Nb3W2Mo3 (Immm, #71) by DFT (r2SCAN) -> average atomic basin volume of niobium from Bader analysis 14.8 Å3, average atomic basin volume of tungsten from Bader analysis 18.2 Å3, average atomic basin volume of molybdenum from Bader analysis 17.0 Å3
Y2Ni3PtSi4 (P-4m2, #115) by DFT (r2SCAN) -> average atomic basin volume of yttrium from Bader analysis 14.2 Å3, average atomic basin volume of nickel from Bader analysis 14.6 Å3, average atomic basin volume of platinum from Bader analysis 22.6 Å3, average atomic basin volume of silicon from Bader analysis 14.3 Å3
Sc3Mg3In2 (Pm) by DFT (r2SCAN) -> average atomic basin volume of scandium from Bader analysis 15.5 Å3, average atomic basin volume of magnesium from Bader analysis 13.7 Å3, average atomic basin volume of indium from Bader analysis 45.2 Å3
BaSrMgP2 (Cmc21, #36) by r2SCAN+rVV10 -> average atomic basin volume of barium from Bader analysis 28.6 Å3, average atomic basin volume of strontium from Bader analysis 21.2 Å3, average atomic basin volume of magnesium from Bader analysis 7.1 Å3, average atomic basin volume of phosphorus from Bader analysis 42.2 Å3
YHfRh (C2/m, #12) by DFT (r2SCAN) -> average atomic basin volume of yttrium from Bader analysis 17.2 Å3, average atomic basin volume of hafnium from Bader analysis 21.8 Å3, average atomic basin volume of rhodium from Bader analysis 28.1 Å3
Sr3Cu (Cmcm, #63) by r2SCAN+rVV10 -> average atomic basin volume of strontium from Bader analysis 36.0 Å3, average atomic basin volume of copper from Bader analysis 54.4 Å3
KAg2Be2F7 (R32, #155) by DFT (r2SCAN) -> average atomic basin volume of potassium from Bader analysis 19.8 Å3, average atomic basin volume of silver from Bader analysis 17.5 Å3, average atomic basin volume of beryllium from Bader analysis 1.3 Å3, average atomic basin volume of fluorine from Bader analysis 14.6 Å3
La2MnFeO6 (P-1) by r2SCAN+U -> average atomic basin volume of lanthanum from Bader analysis 17.4 Å3, average atomic basin volume of manganese from Bader analysis 6.6 Å3, average atomic basin volume of iron from Bader analysis 8.3 Å3, average atomic basin volume of oxygen from Bader analysis 11.6 Å3
AgPbBiSe3 (P21/m, #11) by r2SCAN+rVV10 -> average atomic basin volume of silver from Bader analysis 18.9 Å3, average atomic basin volume of lead from Bader analysis 25.4 Å3, average atomic basin volume of bismuth from Bader analysis 23.1 Å3, average atomic basin volume of selenium from Bader analysis 30.6 Å3
MgSnGe2O6 (C2/c, #15) by DFT (r2SCAN) -> average atomic basin volume of magnesium from Bader analysis 5.2 Å3, average atomic basin volume of tin from Bader analysis 22.2 Å3, average atomic basin volume of germanium from Bader analysis 8.1 Å3, average atomic basin volume of oxygen from Bader analysis 16.5 Å3
Cs2CeAu2Se4 (C2/m, #12) by r2SCAN+rVV10 -> average atomic basin volume of cesium from Bader analysis 36.8 Å3, average atomic basin volume of cerium from Bader analysis 19.3 Å3, average atomic basin volume of gold from Bader analysis 24.1 Å3, average atomic basin volume of selenium from Bader analysis 31.5 Å3
NaMgZnF6 (P42nm) by DFT (r2SCAN) -> average atomic basin volume of sodium from Bader analysis 7.4 Å3, average atomic basin volume of magnesium from Bader analysis 4.6 Å3, average atomic basin volume of zinc from Bader analysis 7.6 Å3, average atomic basin volume of fluorine from Bader analysis 14.5 Å3
Cu3Au5 (P4/mmm, #123) by DFT (r2SCAN) -> average atomic basin volume of copper from Bader analysis 10.9 Å3, average atomic basin volume of gold from Bader analysis 17.9 Å3
Ti2Au3Zn3 (R3m, #160) by DFT (r2SCAN) -> average atomic basin volume of titanium from Bader analysis 10.2 Å3, average atomic basin volume of gold from Bader analysis 21.9 Å3, average atomic basin volume of zinc from Bader analysis 13.4 Å3
Ba2Ag3Al (Fmmm, #69) by DFT (r2SCAN) -> average atomic basin volume of barium from Bader analysis 29.7 Å3, average atomic basin volume of silver from Bader analysis 32.4 Å3, average atomic basin volume of aluminum from Bader analysis 25.1 Å3
Mg3NiRh2Sn3 (P-62m, #189) by DFT (r2SCAN) -> average atomic basin volume of magnesium from Bader analysis 5.9 Å3, average atomic basin volume of nickel from Bader analysis 16.8 Å3, average atomic basin volume of rhodium from Bader analysis 26.6 Å3, average atomic basin volume of tin from Bader analysis 23.4 Å3
Ca3Au2Ga7 (R-3m, #166) by DFT (r2SCAN) -> average atomic basin volume of calcium from Bader analysis 14.4 Å3, average atomic basin volume of gold from Bader analysis 23.9 Å3, average atomic basin volume of gallium from Bader analysis 20.7 Å3
Sr2Ir3Al9 (Cmcm, #63) by DFT (r2SCAN) -> average atomic basin volume of strontium from Bader analysis 17.4 Å3, average atomic basin volume of iridium from Bader analysis 39.7 Å3, average atomic basin volume of aluminum from Bader analysis 10.4 Å3
LaSeF (P63/mmc) by r2SCAN+rVV10 -> average atomic basin volume of lanthanum from Bader analysis 20.7 Å3, average atomic basin volume of selenium from Bader analysis 39.5 Å3, average atomic basin volume of fluorine from Bader analysis 15.0 Å3
ordered ScIn0.2Ga0.8 (P4/mmm, #123) by DFT (r2SCAN) -> average atomic basin volume of scandium from Bader analysis 12.6 Å3, average atomic basin volume of indium from Bader analysis 29.8 Å3, average atomic basin volume of gallium from Bader analysis 25.3 Å3
C12H15ClN4O8 (P-1, #2) by r2SCAN+rVV10 -> average atomic basin volume of carbon from Bader analysis 8.3 Å3, average atomic basin volume of hydrogen from Bader analysis 5.2 Å3, average atomic basin volume of oxygen from Bader analysis 15.2 Å3, average atomic basin volume of nitrogen from Bader analysis 7.4 Å3, average atomic basin volume of chlorine from Bader analysis 28.4 Å3
C15H18O3S2 (Cc, #9) by r2SCAN+rVV10 -> average atomic basin volume of carbon from Bader analysis 9.7 Å3, average atomic basin volume of hydrogen from Bader analysis 6.4 Å3, average atomic basin volume of oxygen from Bader analysis 19.0 Å3, average atomic basin volume of sulfur from Bader analysis 16.6 Å3
Mg2RhSi2 (C2/m) by DFT (r2SCAN) -> average atomic basin volume of magnesium from Bader analysis 6.3 Å3, average atomic basin volume of rhodium from Bader analysis 24.5 Å3, average atomic basin volume of silicon from Bader analysis 23.2 Å3
TlAgHgCl5 (C2/c, #15) by r2SCAN+rVV10 -> average atomic basin volume of thallium from Bader analysis 31.9 Å3, average atomic basin volume of silver from Bader analysis 17.0 Å3, average atomic basin volume of mercury from Bader analysis 24.8 Å3, average atomic basin volume of chlorine from Bader analysis 29.8 Å3